Nb3Ru (P4/mmm, No. 123) | r2SCAN+SOC | DOS near E_F (about ±0.4 eV) 0.653 states/eV per atom
Nb3V3Ir2 (R32) | PBEsol | DOS near E_F (about ±0.4 eV) 0.856 states/eV per atom | maximum phonon frequency at Γ (simulation cell) 317.4 cm^-1 | Nb3Ir–V3Ir mixing energy (Pm-3n endmembers as reference) 43.85 meV per atom
Mn2Pt3Cu (P4/mmm, No. 123) | PBEsol | DOS near E_F (about ±0.4 eV) 0.675 states/eV per atom | shear modulus (VRH average) 94.93 GPa | VRH-averaged elastic modulus E 246.2 GPa | maximum phonon frequency at Γ (simulation cell) 265.5 cm^-1 | highest spin moment of any atom 3.439 μ_B | Poisson's ratio (Hill) 0.297
CuAg2SbTe4 (Cmmm) | r2SCAN | DOS near E_F (about ±0.4 eV) 0.469 states/eV per atom | maximum phonon frequency at Γ (simulation cell) 138.3 cm^-1
VCuPd2 (F222) | PBEsol | DOS near E_F (about ±0.4 eV) 0.876 states/eV per atom | spin polarization near the Fermi level 43.96 % | maximum phonon frequency at Γ (simulation cell) 253.1 cm^-1 | highest spin moment of any atom 0.970 μ_B
Hf2GeC (P4/mmm, No. 123) | MGGAC | DOS near E_F (about ±0.4 eV) 0.149 states/eV per atom
Hf2ZrS2Te4 (C2/m, No. 12) | rMS-RPBEl | DOS near E_F (about ±0.4 eV) 0.208 states/eV per atom
Ca8SnGeP2 (I4/mmm, No. 139) | r2SCAN+rVV10 | DOS near E_F (about ±0.4 eV) 0.359 states/eV per atom